Computed values

[r²SCAN] FeNi₆Pd₂ in C2/m, monoclinic: average Bader charge of Fe = 0.66 e, average Bader charge of Ni = 0.04 e, average Bader charge of Pd = -0.44 e
[r2SCAN+rVV10] Ta₄CTe₈ in Pbam, orthorhombic: average Bader charge of Ta = 1.38 e, average Bader charge of C = -2.06 e, average Bader charge of Te = -0.43 e
[r²SCAN] FeCuP in P4/nmm, tetragonal: average Bader charge of Fe = 0.32 e, average Bader charge of Cu = 0.36 e, average Bader charge of P = -0.68 e
[r2SCAN+rVV10] C13H11ClCuN3 in Cmc21: average Bader charge of Cu = 0.60 e, average Bader charge of C = 0.12 e, average Bader charge of N = -1.27 e, average Bader charge of H = 0.20 e, average Bader charge of Cl = -0.66 e
[r²SCAN] PbBi2O6 in P42/mnm: average Bader charge of Pb = 2.12 e, average Bader charge of Bi = 2.29 e, average Bader charge of O = -1.12 e
[r²SCAN] FeNi2PtN in P4/mmm: average Bader charge of Fe = 1.06 e, average Bader charge of Ni = 0.55 e, average Bader charge of Pt = -0.84 e, average Bader charge of N = -1.31 e
[r²SCAN] Ba2Ga4Al in P21/m: average Bader charge of Ba = 1.14 e, average Bader charge of Ga = -0.66 e, average Bader charge of Al = 0.35 e
[r²SCAN] Hf₂NiN in Cmcm, orthorhombic: average Bader charge of Hf = 1.70 e, average Bader charge of Ni = -1.40 e, average Bader charge of N = -2.01 e
[r²SCAN] SrAg₂Ga₃ in Cmcm, orthorhombic: average Bader charge of Sr = 1.39 e, average Bader charge of Ag = -0.44 e, average Bader charge of Ga = -0.17 e
[r²SCAN] Y₄Ir₂In₅ in P2/m, monoclinic: average Bader charge of Y = 1.62 e, average Bader charge of Ir = -1.83 e, average Bader charge of In = -0.56 e
[r²SCAN] GdLu₇O₁₂ in I2₁2₁2₁, orthorhombic: average Bader charge of Gd = 2.11 e, average Bader charge of Lu = 2.18 e, average Bader charge of O = -1.45 e
[r²SCAN] Hf2AgAu3 in P4mm: average Bader charge of Hf = 1.78 e, average Bader charge of Ag = -0.50 e, average Bader charge of Au = -1.02 e
[r2SCAN+rVV10] InSnIBr₄ in C2/m, monoclinic: average Bader charge of In = 1.45 e, average Bader charge of Sn = 1.10 e, average Bader charge of I = -0.42 e, average Bader charge of Br = -0.53 e
[r2SCAN+rVV10] BaAgNbS₄ in P2₁/m, monoclinic: average Bader charge of Ag = 0.43 e, average Bader charge of Ba = 1.53 e, average Bader charge of Nb = 1.90 e, average Bader charge of S = -0.96 e
[r²SCAN] Ti₆O₁₁(OH)₂ (hydrogen hexatitanate) in C2/m, monoclinic: average Bader charge of Ti = 2.34 e, average Bader charge of O = -1.18 e, average Bader charge of H = 0.64 e
[r²SCAN] K5TeO6 in C2/m: average Bader charge of K = 0.83 e, average Bader charge of Te = 3.36 e, average Bader charge of O = -1.25 e